First-principles data

With r²SCAN, we obtain for V3Nb2Ge (P63/mmc) a mean atoms-in-molecules (AIM) basin volume for Nb of 16.6 Å³, a mean atoms-in-molecules (AIM) basin volume for V of 12.8 Å³ and a mean atoms-in-molecules (AIM) basin volume for Ge of 18.2 Å³.